When one boron atom introduced into the amorphous Ti<sub>60</sub>Ni<sub>40</sub> structure (avg. across cells) is calculated with r2SCAN on a learned potential's geometries (remark: a learned potential made the glass; too high, as those sites weren't relaxed in DFT), the median energy of its other sites above the most stable is 1.26 eV.